Q: What does r2SCAN+U give for La2MnFeO6 (P-1, No. 2)?
A: The mass per unit volume is 6.58 g/cm³ and the decomposition energy (negative if stable) is 17 meV/atom.